Computed values

monoclinic InGaAl2O6(001) slab (space group C2/c, no. 15), t_film = 5.2 Å
functional: WC
ionization energy: 6.69 eV